DFT results

CsThCo₄Ge₂P₂ (P4/mmm, tetragonal) / DFT-r2SCAN (remark: the magnetic order is undecided) / largest site-resolved magnetic moment: 1.11 μB / spontaneous magnetization: 0.28 T / spin polarization ratio at the Fermi energy (absolute value): 45 % / energy of the lowest non-ferromagnetic order relative to the ferromagnetic state: 0.0 meV per magnetic atom
LuCuThS₄ (P4₁22, tetragonal) / DFT-r2SCAN / shear modulus: 29 GPa / E: 76 GPa
wülfingite (zinc hydroxide) / r²SCAN+rVV10 / density ρ: 3.21 g cm⁻³ / cohesive energy (E_coh): 3.71 eV per atom; vs lab value: density = 3.053 g/cm³ (orthorhombic, 298 K)
Ba3HgTe2Se2 (C2/m) / r²SCAN+rVV10 / ΔEf: -1.70 eV per atom
Ta₃Au₂C₂ (P-3m1, trigonal) / DFT-r2SCAN / ΔEf: -0.47 eV per atom
Ag₂₄TcSb₇O₃₁F (P1, triclinic) / DFT-r2SCAN (remark: the magnetic order is undecided) / magnetic moment: 0.05 Bohr magnetons per atom
InGa₄Sb₅(11-23) surface (R3m, rhombohedral) / r²SCAN+rVV10 (remark: may be polar) / E_surf: 0.75 J m-2
Zr₂B₂C (R-3m, rhombohedral) / DFT-r2SCAN / shear modulus: 204 GPa / E: 474 GPa
Bi10Cu11Sb2S23 (Pm) / DFT-r2SCAN / density ρ: 6.02 g cm⁻³
Ta2CTe2 (P-3m1) / rev-vdW-DF2 / ΔEf: -0.50 eV per atom
BaDyCuSe₃ (Cmcm, orthorhombic) / DFT-HSE06 (remark: 4f levels left out) / calculated Eg (direct): 2.03 eV / calculated band gap with SOC: 1.67 eV
Co₁₅Au₅N₄ (P-3m1, trigonal) / DFT-r2SCAN / mean atomic volume: 11.5 A^3/atom